First-principles data

| crystal | space group | system | theory | remark | highest zone-center phonon [cm⁻¹] |
|---|---|---|---|---|---|
| CaY2TiO6 | R3 | - | DFT-PBEsol | without LO-TO splitting | 638 |
| spinel S$_{2}$Ti | - | sheared by +4.5% between the [110] and [001] axes | DFT-r2SCAN | without LO-TO splitting | 387 |